First-principles data

Compound, Space group, System, Method, Density of states within about 0.4 eV of the Fermi level [states/eV per atom]
Au5GaSn4, P1, "neutral tin-on-gold antisite (site 5 of 5), calculated in a cell of 30 atoms", HSE06, 0.337